## monoclinic (P21/c) HfO2 with Al on 12.5% of the cation sites and Ta on 12.5% of the cation sites, stress-free, one quasi-random Hf24Al4Ta4O64 cell
DFT-HSE06 results
remark: not checked against measurements
average high-frequency dielectric constant ε_∞: 4.27

## tetragonal ZrO2 (P42/nmc), lattice-matched to the polar phase's (101) plane under -1% biaxial strain, in its own preferred orientation by energy
DFT-PBEsol results
remark: not checked against measurements
average high-frequency dielectric constant ε_∞: 5.58

## monoclinic (P21/c) Hf0.5Zr0.5O2 with La on 6.25% of the cation sites, Si on 3.12% of the cation sites and compensating vacancies on 1.56% of the O sites, stress-free, one quasi-random Zr15Hf14La2SiO63 cell
DFT-PBEsol results
remark: not checked against measurements
average high-frequency dielectric constant ε_∞: 5.00

## tetragonal P42/nmc phase of Hf0.75Zr0.25O2 with 4.69% of the O sublattice left vacant without charge compensation, stress-free, Hf24Zr8O61 SQS supercell, one configuration
DFT (LDA) results
remark: not checked against measurements
average high-frequency dielectric constant ε_∞: 6.16

## La,F-codoped polar orthorhombic HfO2 (Pca2₁) with La on 6.25% of cation sites and F on 3.12% of anion sites, stress-free, Hf30La2O62F2 SQS supercell, one configuration
r²SCAN+rVV10 results
remark: not checked against measurements
average high-frequency dielectric constant ε_∞: 4.65

## Ga/Ta co-doped tetragonal Hf0.5Zr0.5O2 (P42/nmc) with 12.5% Ga and 12.5% Ta on the cation sites, stress-free, Hf12Zr12Ga4Ta4O64 SQS supercell, one configuration
r²SCAN+rVV10 results
remark: not checked against measurements; the tetragonal cell is distorted, and is tetragonal only on average; the cell is held, and may deform if free
average high-frequency dielectric constant ε_∞: 4.90

## Y,H-codoped polar orthorhombic Hf0.5Zr0.5O2 (Pca2₁) with Y on 3.12% of cation sites and H on 1.56% of anion sites, stress-free, Zr16Hf15YO63H SQS supercell, one configuration
DFT-HSE06 results
remark: not checked against measurements
average high-frequency dielectric constant ε_∞: 4.54

## P21/c ZrO2 co-doped with 6.25% Y on the cation sublattice and 3.12% F on the anion sublattice, stress-free, Zr30Y2O62F2 SQS supercell, one configuration
DFT-PBEsol results
remark: not checked against measurements
average high-frequency dielectric constant ε_∞: 5.16

## Sc/Ta co-doped tetragonal ZrO2 (P42/nmc) with 12.5% Sc and 12.5% Ta on the cation sites, stress-free, Zr24Sc4Ta4O64 SQS supercell, one configuration
DFT-r2SCAN results
remark: not checked against measurements; the tetragonal cell is distorted, and is tetragonal only on average
average high-frequency dielectric constant ε_∞: 5.02

## Ti-substituted Hf0.5Zr0.5O2 (monoclinic, P21/c) with a Ti cation fraction of 12.5%, stress-free, Hf14Zr14Ti4O64 SQS supercell, one configuration
r²SCAN+rVV10 results
remark: not checked against measurements
average high-frequency dielectric constant ε_∞: 4.98

## tetragonal P42/nmc phase of Hf0.5Zr0.5O2 with 1.56% of the O sublattice left vacant without charge compensation, ε_xx = ε_yy = -2% referred to the polar phase's (001) plane, this phase's own lowest-energy orientation, one SQS realization, Hf16Zr16O63
DFT (LDA) results
remark: not checked against measurements
average high-frequency dielectric constant ε_∞: 5.66

## Ti-substituted ZrO2 (monoclinic, P21/c) with a Ti cation fraction of 6.25%, stress-free, Zr30Ti2O64 SQS supercell, one configuration
DFT-HSE06 results
remark: not checked against measurements
average high-frequency dielectric constant ε_∞: 4.59

## ZrO2 in the tetragonal P42/nmc structure with La replacing 6.25% of the cations, charge-balanced by vacancies on 1.56% of the O sites, ε_xx = ε_yy = -1% referred to the polar phase's (001) plane, this phase's own lowest-energy orientation, one SQS realization, Zr30La2O63
DFT (LDA) results
remark: not checked against measurements
average high-frequency dielectric constant ε_∞: 5.52

## (Y,Ti):Hf0.5Zr0.5O2, tetragonal P42/nmc, 12.5% Y plus 6.25% Ti cation-site substitution with compensating vacancies on 3.12% of O sites, stress-free, Hf13Zr13Y4Ti2O62 SQS supercell, one configuration
DFT-HSE06 results
remark: not checked against measurements; the tetragonal cell is distorted, and is tetragonal only on average
average high-frequency dielectric constant ε_∞: 4.46

## HfO2 in the tetragonal P42/nmc structure with Er replacing 12.5% of the cations, charge-balanced by vacancies on 3.12% of the O sites, stress-free, Hf28Er4O62 SQS supercell, one configuration
DFT-PBEsol results
remark: not checked against measurements; the tetragonal cell is distorted, and is tetragonal only on average
average high-frequency dielectric constant ε_∞: 5.04

## tetragonal (P42/nmc) Hf0.5Zr0.5O2 with uncompensated vacancies on 3.12% of the O sites, clamped to the polar phase's (111) plane at +2% biaxial strain, in its own lowest orientation, one quasi-random Hf16Zr16O62 cell
DFT (LDA) results
remark: not checked against measurements; the tetragonal cell is distorted, and is tetragonal only on average
average high-frequency dielectric constant ε_∞: 5.88

## HfO2:Y,Sc (P21/c monoclinic), Y on 3.12% and Sc on 3.12% of cation sites, compensating vacancies on 1.56% of O sites, stress-free, Hf30YScO63 SQS supercell, one configuration
DFT-HSE06 results
remark: not checked against measurements
average high-frequency dielectric constant ε_∞: 4.21

## polar orthorhombic (Pca21) ZrO2 with Ce on 25% of the cation sites, stress-free, Zr24Ce8O64 SQS supercell, one configuration
DFT-r2SCAN results
remark: not checked against measurements; the polar phase is strongly distorted
average high-frequency dielectric constant ε_∞: 5.51

## Al/Ta co-substituted Hf0.5Zr0.5O2 (monoclinic, P21/c) with cation fractions of 12.5% and 12.5%, respectively, stress-free, Hf12Zr12Al4Ta4O64 SQS supercell, one configuration
r²SCAN+rVV10 results
remark: not checked against measurements
average high-frequency dielectric constant ε_∞: 4.69

## tetragonal (P42/nmc) Hf0.5Zr0.5O2 with Y on 12.5% of the cation sites and Ta on 12.5% of the cation sites, stress-free, one quasi-random Hf12Zr12Y4Ta4O64 cell
DFT-r2SCAN results
remark: not checked against measurements
average high-frequency dielectric constant ε_∞: 4.85

## (Gd,Sc):HfO2, tetragonal P42/nmc, 3.12% Gd plus 3.12% Sc cation-site substitution with compensating vacancies on 1.56% of O sites, stress-free, Hf30GdScO63 SQS supercell, one configuration
DFT (LDA) results
remark: not checked against measurements; the tetragonal cell is distorted, and is tetragonal only on average
average high-frequency dielectric constant ε_∞: 5.13

## Sc/V co-substituted ZrO2 (monoclinic, P21/c) with cation fractions of 9.38% and 9.38%, respectively, stress-free, Zr26Sc3V3O64 SQS supercell, one configuration
r²SCAN+rVV10 results
remark: not checked against measurements
average high-frequency dielectric constant ε_∞: 5.13

## Gd/Nb co-substituted ZrO2 (monoclinic, P21/c) with cation fractions of 12.5% and 12.5%, respectively, stress-free, Zr24Gd4Nb4O64 SQS supercell, one configuration
DFT-HSE06 results
remark: not checked against measurements
average high-frequency dielectric constant ε_∞: 4.58

## tetragonal P42/nmc HfO2 containing 75 substitutional Zr atoms per 100 cation sites (dopants successively filling adjacent cation sheets normal to the polar phase's [100] direction), Zr24Hf8O64 periodic cell, no epitaxial constraint, relaxed lattice
DFT (LDA) results
remark: not checked against measurements
average high-frequency dielectric constant ε_∞: 5.50

## monoclinic (P21/c) Hf0.5Zr0.5O2 with Al on 12.5% of the cation sites and W on 6.25% of the cation sites, stress-free, one quasi-random Hf13Zr13Al4W2O64 cell
r²SCAN+rVV10 results
remark: not checked against measurements
average high-frequency dielectric constant ε_∞: 4.68

## monoclinic (P21/c) HfO2 with La on 6.25% of the cation sites, Gd on 6.25% of the cation sites and compensating vacancies on 3.12% of the O sites, stress-free, one quasi-random Hf28La2Gd2O62 cell
DFT-HSE06 results
remark: not checked against measurements
average high-frequency dielectric constant ε_∞: 4.21

## Hf0.5Zr0.5O2 in the tetragonal P42/nmc structure with Al replacing 6.25% of the cations, charge-balanced by vacancies on 1.56% of the O sites, ε_xx = ε_yy = 0% referred to the polar phase's (111) plane, this phase's own lowest-energy orientation, one SQS realization, Hf15Zr15Al2O63
DFT-r2SCAN results
remark: not checked against measurements; the tetragonal cell is distorted, and is tetragonal only on average
average high-frequency dielectric constant ε_∞: 4.74

## ZrO2:Gd,Ge (P21/c monoclinic), Gd on 6.25% and Ge on 3.12% of cation sites, compensating vacancies on 1.56% of O sites, stress-free, Zr29Gd2GeO63 SQS supercell, one configuration
DFT-PBEsol results
remark: not checked against measurements
average high-frequency dielectric constant ε_∞: 5.18

## tetragonal (P42/nmc) HfO2 with Ce on 6.25% of the cation sites, clamped to the polar phase's (111) plane at 0% biaxial strain, in its own lowest orientation, one quasi-random Hf30Ce2O64 cell
DFT-r2SCAN results
remark: not checked against measurements
average high-frequency dielectric constant ε_∞: 4.89

## monoclinic (P21/c) HfO2 with Dy on 18.8% of the cation sites and compensating vacancies on 4.69% of the O sites, stress-free, one quasi-random Hf26Dy6O61 cell
DFT-r2SCAN results
remark: not checked against measurements
average high-frequency dielectric constant ε_∞: 4.38

## 6.25 cat.% Al-doped ZrO2 in the m-phase (P21/c) with 1.56% of its O sites vacant for charge balance and the dopants progressively filling adjoining cation layers perpendicular to the b direction of the ferroelectric cell, Zr30Al2O63 periodic cell, no epitaxial constraint, relaxed lattice
DFT-HSE06 results
remark: not checked against measurements
average high-frequency dielectric constant ε_∞: 4.40

## HfO2 in the tetragonal P42/nmc structure with Al replacing 6.25% of the cations, charge-balanced by vacancies on 1.56% of the O sites, ε_xx = ε_yy = +1% referred to the polar phase's (001) plane, this phase's own lowest-energy orientation, one SQS realization, Hf30Al2O63
DFT-r2SCAN results
remark: not checked against measurements; the tetragonal cell is distorted, and is tetragonal only on average
average high-frequency dielectric constant ε_∞: 4.57